| compound | space group | theory | remark | energy of mixing ΔE_mix (reference states: Cd₅SeTe₄ and Hg₅SeTe₄, both in space group I4̄) [meV per atom] |
|---|---|---|---|---|
| ordered Cd₀.₂Hg₀.₈Se₀.₂Te₀.₈ | P1, triclinic | HSE06 | doubtful: it includes the strain energy of another functional's geometry | 1.842 |